According to r2SCAN+rVV10, a 2D form of Ti2Sn2MoSe10 in C2 (number of layers: 1) has a cleaving energy of 0.32 J m-2.